BaTaNbSe4 [No. 57] (temperature: 600, bands: hse06, carriers: holes, doping: 19) was studied in strained cells' stresses (r2SCAN), where its longitudinal elastic stiffness given to AMSET equals 113 GPa.

Within strained cells' stresses (r2SCAN), InAl3Sb4 [No. 121] (temperature: 600, bands: hse06, carriers: electrons, doping: 19) is found to have a longitudinal elastic stiffness given to AMSET of 92 GPa.

Within strained cells' stresses (r2SCAN+rVV10), Ba3Th3Cu6Sb8 [No. 146] (temperature: 300, bands: hse06, carriers: holes, doping: 19) is found to have a longitudinal elastic stiffness given to AMSET of 130 GPa.

AgCuZn2Au2Si2Te8 [No. 3] was studied in strained cells' stresses (r2SCAN), where its longitudinal elastic stiffness given to AMSET equals 82 GPa.

Within strained cells' stresses (r2SCAN), Cu3Au3Ta2Se8 [R3m] (temperature: 600, bands: hse06, carriers: holes, doping: 19) is found to have a longitudinal elastic stiffness given to AMSET of 59 GPa.

Within strained cells' stresses (r2SCAN+rVV10), GeSiBr [No. 194] (temperature: 300, bands: hse06, carriers: electrons, doping: 19) is found to have a longitudinal elastic stiffness given to AMSET of 65 GPa.

HgCd3Se8 [R-3] (temperature: 600, bands: hse06, carriers: electrons, doping: 19) was studied in strained cells' stresses (r2SCAN+rVV10), where its longitudinal elastic stiffness given to AMSET equals 84 GPa.

Within strained cells' stresses (r2SCAN+rVV10), antiperovskite Sr3SbN [Pm-3m] (temperature: 600, bands: hse06, carriers: holes, doping: 19) is found to have a longitudinal elastic stiffness given to AMSET of 109 GPa.